Calculated properties

ClLaTe (P4/nmm, No. 129), calculated at 600 K
functional: r2SCAN+rVV10
frequency below which heat is carried (50%): 64 cm-1
frequency below which heat is carried (90%): 175 cm-1

ordered Hf₀.₇₅Zr₀.₂₅O₂ (P1, No. 1), calculated at 300 K
functional: r2SCAN
frequency below which heat is carried (50%): 66 cm-1
frequency below which heat is carried (90%): 242 cm-1

BeCN₂ (I4̄2d, No. 122), calculated at 600 K
functional: r2SCAN
frequency below which heat is carried (50%): 130 cm-1
frequency below which heat is carried (90%): 322 cm-1

magnesium iron chromium oxide (MgFe₃Cr₈O₁₆) (P4̄m2, No. 115), calculated at 300 K
functional: r2SCAN+U
frequency below which heat is carried (50%): 65 cm-1
frequency below which heat is carried (90%): 193 cm-1

Cr3B7O13I (F-43c), at 300 K
functional: r2SCAN+U
frequency below which heat is carried (50%): 73 cm-1
frequency below which heat is carried (90%): 253 cm-1

Ge₂MgNiO₆ (C2/c, No. 15), calculated at 300 K
functional: r2SCAN+U
frequency below which heat is carried (50%): 61 cm-1
frequency below which heat is carried (90%): 181 cm-1

nickel platinum hafnium oxide (NiPtHfO₆) (P4₂nm, No. 102), calculated at 300 K
functional: r2SCAN+U
frequency below which heat is carried (50%): 58 cm-1
frequency below which heat is carried (90%): 157 cm-1

RbNa2Au3As2 (R-3m), at 300 K
functional: r2SCAN+rVV10
frequency below which heat is carried (50%): 26 cm-1
frequency below which heat is carried (90%): 77 cm-1

Ti2FeNiSb2 (R3m), at 600 K
functional: r2SCAN
frequency below which heat is carried (50%): 75 cm-1
frequency below which heat is carried (90%): 140 cm-1

YCu2O4 (C2/c), at 600 K
functional: r2SCAN
frequency below which heat is carried (50%): 77 cm-1
frequency below which heat is carried (90%): 181 cm-1

defect chalcopyrite CdGa2Se4 (I-4), at 600 K
functional: r2SCAN+rVV10
frequency below which heat is carried (50%): 32 cm-1
frequency below which heat is carried (90%): 60 cm-1

FHoS (P4/nmm, No. 129), calculated at 300 K
functional: r2SCAN
frequency below which heat is carried (50%): 66 cm-1
frequency below which heat is carried (90%): 222 cm-1